Computed values

crystal, system, method, remark, result
antipolar orthorhombic (Pbca) ZrO2 co-doped with 6.25 cat.% Al and 3.12 cat.% W, "0 GPa, Zr29Al2WO64 quasirandom supercell, single configuration", HSE06 on r2SCAN+rVV10 geometries, not checked against measurements, computed Eg (counting any defect levels) 4.11 eV
non-polar orthorhombic (Pbcn) Hf0.5Zr0.5O2 with Al on 12.5% of the cation sites and Mo on 6.25% of the cation sites, "stress-free, one quasi-random Hf13Zr13Al4Mo2O64 cell", r2SCAN+rVV10, not checked against measurements, computed Eg (counting any defect levels) 2.22 eV
monoclinic (P21/c) ZrO2 with Tm on 6.25% of the cation sites and compensating vacancies on 1.56% of the O sites, "stress-free, one quasi-random Zr30Tm2O63 cell", GGA-PBEsol, not checked against measurements; 4f levels left out, computed Eg (counting any defect levels) 3.49 eV
polar orthorhombic (Pca21) ZrO2 with Sr on 6.25% of the cation sites and compensating vacancies on 3.12% of the O sites, "(111) film at 0% biaxial strain, one quasi-random Zr30Sr2O62 cell, uniform polarization reversal with oxygen crossing the cation planes, through Pbcm", HSE06 on r2SCAN+rVV10 geometries, -, computed Eg (at the transition state) 4.84 eV
layered perovskite Sr5Ti4O13 (Ruddlesden-Popper type) with Ba occupying 4 of the Sr sites in every 2 formula units, "most favourable arrangement found, vanishing stress tensor, Fmm2", LDA, not checked against measurements, computed Eg 1.70 eV
polar orthorhombic (Pca21) HfO2 with Al on 6.25% of the cation sites and Nb on 6.25% of the cation sites, "(001) film at -2% biaxial strain, one quasi-random Hf28Al2Nb2O64 cell, uniform polarization reversal with oxygen crossing the cation planes, through Pbcm", HSE06 on r2SCAN+rVV10 geometries, -, computed Eg (at the transition state) 4.64 eV
zinc blende GaN doped with 4.17% Fe on the cation sites, "0 GPa, Ga46Fe2N48 quasirandom supercell, single configuration", GGA-PBEsol, the same calculation in HSE06 missed its lab check, computed Eg (counting any defect levels) 0.96 eV
"Si-doped layered hexagonal AlN with charge-compensating cation vacancies (Si on 6.25%, vacancies on 2.08% of cation sites), layers held flat", "epitaxially strained to the (0001) plane of the wurtzite phase at -3% biaxial strain, single Al44Si3N48 SQS", HSE06 on r2SCAN+rVV10 geometries, this method missed its lab check, computed Eg (counting any defect levels) 4.76 eV
"gallium- and vanadium-codoped HfO2, space group Pbcn (No. 60), cation-site fractions 9.38% Ga and 9.38% V", "0 GPa, Hf26Ga3V3O64 quasirandom supercell, single configuration", HSE06 on r2SCAN+rVV10 geometries, not checked against measurements, computed Eg (counting any defect levels) 3.56 eV
Ba-doped monoclinic Hf0.5Zr0.5O2 (P21/c) with Ba on 6.25% of cation sites and charge-compensating vacancies on 3.12% of O sites, "in-plane lattice fixed to the polar phase's (111) plane at 0% biaxial strain, most stable orientation of this phase, one Hf15Zr15Ba2O62 special quasirandom structure", r²SCAN, not checked against measurements, computed Eg (counting any defect levels) 4.19 eV
"Sr+Ge co-substituted rocksalt AlN (cation-site fractions: 4.17% Sr, 4.17% Ge)", "0 GPa, Al44Sr2Ge2N48 quasirandom supercell, single configuration", HSE06 on r2SCAN+rVV10 geometries, this method missed its lab check, computed Eg (counting any defect levels) 4.05 eV
polar orthorhombic (Pca21) ZrO2 with Pr on 12.5% of the cation sites and compensating vacancies on 3.12% of the O sites, "0 GPa, Zr28Pr4O62 quasirandom supercell, single configuration", HSE, not checked against measurements; the polar phase is strongly distorted; 4f levels left out, computed Eg (counting any defect levels) 5.29 eV